Formula	Case	Theory	Remark	Result
Cs single atom + V_Se(top) + V_Se(bottom), nearest pair, in free-standing 1T-PtSe2 monolayer	-	rev-vdW-DF2 on r2SCAN+rVV10 geometries	the same calculation in r2SCAN+rVV10 missed its lab check	binding energy (at its deepest site, against the free atom, positive if bound) 3.04 eV; energy relative to the free atom (at the transition state for passing through) 0.52 eV; energy relative to an adatom on the pristine sheet (at its deepest site) -1.09 eV; energy relative to an adatom on the pristine sheet (at the transition state for passing through) 2.46 eV
Ga-Zn-O in the amorphous phase (Ga:Zn at. ratio 1:5)	O atom (neighbours Zn at 1.87 Å (which has 3 O), Zn at 1.93 Å (4 O), Zn at 1.98 Å (4 O), Zn at 2.29 Å (4 O); 2.61 Å from the defect) at interstitial H (charge -1; as H on metal; nearest metals Zn at 1.7 Å, Zn at 1.7 Å, Ga at 2.9 Å, Zn at 3.2 Å and Zn at 3.2 Å)	HSE06 ΔSCF on r2SCAN geometries	not checked against measurements; a learned potential made the glass; usually not the lowest form at this charge; without the cell's charged background, about 0.2 eV higher per unit of positive charge	core-level O 1s binding-energy shift (relative to its element's mean in the defect-free film) -0.35 eV